{"compound": "AlCuRu", "space_group": "Fmmm, orthorhombic", "method": "AM05", "mean density of states in a window of roughly ±0.4 eV centred on E_F [states/eV per atom]": 0.562}
{"compound": "MoVSTe3", "space_group": "P3m1, trigonal", "system": "Vac_{Te}[0] (site 1 of 3), 24-atom cell", "method": "r2SCAN+rVV10", "mean density of states in a window of roughly ±0.4 eV centred on E_F [states/eV per atom]": 0.350, "spin polarization near the Fermi level [%]": -2.96, "total spin magnetic moment of the cell [Bohr magnetons]": 0.180, "largest local spin magnetic moment μ_spin [Bohr magnetons]": 1.637}
{"compound": "Sn3TiS4TeSe3", "space_group": "R3m, rhombohedral", "method": "PBE+rVV10L", "mean density of states in a window of roughly ±0.4 eV centred on E_F [states/eV per atom]": 0.324}
{"compound": "hcp Mg", "space_group": "P63/mmc", "method": "PW91", "mean density of states in a window of roughly ±0.4 eV centred on E_F [states/eV per atom]": 0.389}
{"compound": "RuMo2W3", "space_group": "Amm2, orthorhombic", "method": "revPBE", "mean density of states in a window of roughly ±0.4 eV centred on E_F [states/eV per atom]": 0.866}
{"compound": "V2N3", "space_group": "P-3m1, trigonal", "method": "r²SCAN", "mean density of states in a window of roughly ±0.4 eV centred on E_F [states/eV per atom]": 0.465}
{"compound": "ordered SnSi1.5Ge1.5C", "space_group": "P3m1, trigonal", "method": "GGA-PBEsol", "mean density of states in a window of roughly ±0.4 eV centred on E_F [states/eV per atom]": 0.202}
{"compound": "FeLiP", "space_group": "P4/nmm, tetragonal", "system": "Cd_{Li}, 12.5% Cd", "method": "GGA-PBEsol", "mean density of states in a window of roughly ±0.4 eV centred on E_F [states/eV per atom]": 0.436}
{"compound": "L12 Au3Pt", "method": "GGA-PBE", "mean density of states in a window of roughly ±0.4 eV centred on E_F [states/eV per atom]": 0.433}
{"compound": "Al2Zn", "space_group": "P-3m1, trigonal", "system": "V_{Zn}[0], 24-atom cell", "method": "GGA-PBE", "mean density of states in a window of roughly ±0.4 eV centred on E_F [states/eV per atom]": 0.388}
{"compound": "SnNbS4", "space_group": "P-3m1, trigonal", "system": "Al_{Sn}, 1 in 4", "method": "r2SCAN+D3(BJ)", "mean density of states in a window of roughly ±0.4 eV centred on E_F [states/eV per atom]": 0.433}
{"compound": "Co4ScYB4", "space_group": "P4/mmm, tetragonal", "system": "V_{Sc}[0], 40-atom cell", "method": "RPBE", "mean density of states in a window of roughly ±0.4 eV centred on E_F [states/eV per atom]": 0.459}